First-principles data

DFT-PBE predicts that a neutral Y-site vacancy in Be2YNbSi2 in P-3m1, No. 164 (24-atom supercell, elemental reference states) has a ΔEf of 4.79 eV.

DFT (LDA) predicts that a neutral Si vacancy (site 3 of 3) in Nb3WSi8 in Immm (36-atom cell, from the pure elements) (remark: doubtful: it includes the strain energy of another functional's geometry) has a ΔEf of 3.59 eV.

DFT-PBEsol predicts that a neutral Ga interstitial in GaBPAs in P3m1 (36-atom cell, from the pure elements) has a ΔEf of 1.99 eV.

BLYP predicts that a neutral Si-site vacancy (site 4 of 4) in SnSi4CGe4 in Cm, No. 8 (30-atom supercell, elemental reference states) (remark: doubtful: it includes the strain energy of another functional's geometry) has a ΔEf of 0.80 eV.

DFT-PBEsol gives a neutral N-site vacancy (site 1 of 2) in Ti4CN3 in R-3m, No. 166 (32-atom supercell, elemental reference states) a ΔEf of 2.87 eV.

r²SCAN+rVV10 predicts that a neutral Zr vacancy in C15 ZrMo2 in Fd-3m (24-atom cell, Mo-rich) (remark: doubtful: it includes the strain energy of another functional's geometry) has a ΔEf of 5.60 eV.

DFT-PBEsol predicts that a neutral Si vacancy (next to 8 Pd and 1 Pt) in PtPd5GeSi2 in P1 (27-atom cell, from the pure elements) has a ΔEf of 3.17 eV.

PET-OMAD-S (machine-learned potential) gives a neutral Sn-site vacancy in D019 Mg3Sn (Sn-rich environment, 24 atoms per supercell) a ΔEf of 1.52 eV.

DFT-r2SCAN gives a neutral Hf-site vacancy in HfTa2NbC4 in C2/m, No. 12 (32-atom supercell, elemental reference states) a ΔEf of 5.24 eV.

DFT-PBEsol predicts that a neutral Ta-site vacancy in TiTa2Nb2N5 in I4/mmm, No. 139 (50-atom supercell, elemental reference states) has a ΔEf of -0.07 eV.

vdW-DF-cx predicts that the neutral Pt self-interstitial in PtGe2 in Pnnm, No. 58 (Pt-rich environment, 24 atoms per supercell) (remark: doubtful: it includes the strain energy of another functional's geometry) has a ΔEf of 1.40 eV.

DFT-r2SCAN predicts that neutral Te on the Se site in ordered PbSe0.5Te0.5 in R-3m, No. 166 (28-atom supercell, elemental reference states) (remark: doubtful: it includes the strain energy of another functional's geometry) has a ΔEf of 0.59 eV.

DFT (LDA) gives a neutral Al vacancy in AgCuAl in Imm2 (27-atom cell, from the pure elements) (remark: doubtful: it includes the strain energy of another functional's geometry) a ΔEf of 1.81 eV.

r²SCAN+D3(BJ)-ATM gives a neutral I interstitial in CsIO3 in R3m (35-atom cell, from the pure elements) (remark: doubtful: it includes the strain energy of another functional's geometry) a ΔEf of 2.93 eV.

DFT-r2SCAN predicts that a neutral Fe-on-Ni antisite in Fe3Co2Ni in P4/mmm (24-atom cell, from the pure elements) (remark: doubtful: it includes the strain energy of another functional's geometry) has a ΔEf of -0.26 eV.

SCAN predicts that a neutral Mg-site vacancy in MgGa3 in P63/mmc, No. 194 (Mg-rich environment, 24 atoms per supercell) (remark: doubtful: it includes the strain energy of another functional's geometry) has a ΔEf of 0.50 eV.

PBE+D3 predicts that a neutral H interstitial defect in ordered In0.25Ga0.75P in R3m, No. 160 (32-atom supercell, elemental reference states) (remark: doubtful: it includes the strain energy of another functional's geometry) has a ΔEf of 1.71 eV.

DFT-PBE predicts that a neutral H interstitial defect in monoclinic ZrO2 in P21/c, No. 14 (Zr-rich environment, 24 atoms per supercell) has a ΔEf of 2.04 eV.

DFT-PBE predicts that a neutral Ge vacancy (site 7 of 7) in Ge7Si3 in R3m (30-atom cell, Si-rich) (remark: doubtful) has a ΔEf of 2.32 eV.

DFT-PBEsol predicts that a neutral In vacancy (next to 1 N) in In2NP in R3m (28-atom cell, from the pure elements) has a ΔEf of 1.68 eV.

PET-OMat-S (machine-learned potential) gives neutral Se on the Cl site in K3BaSe2Cl in P4/mmm, No. 123 (28-atom supercell, elemental reference states) a ΔEf of 2.42 eV.

PET-MAD-S 1.6+D3(BJ) (machine-learned potential) gives a neutral W-site vacancy (next to 3 S and 3 Te) in ordered WS1.5Te0.5 in P3m1, No. 156 (24-atom supercell, elemental reference states) a ΔEf of 2.62 eV.

PET-OMat-S (machine-learned potential) predicts that neutral Ni on the Se site in Cs2Ni3Se4 in Fmmm, No. 69 (36-atom supercell, elemental reference states) has a ΔEf of 3.55 eV.

MACE-MPA-0 (machine-learned potential) gives a neutral K-site vacancy in KLuS2 in R-3m, No. 166 (28-atom supercell, elemental reference states) a ΔEf of 2.33 eV.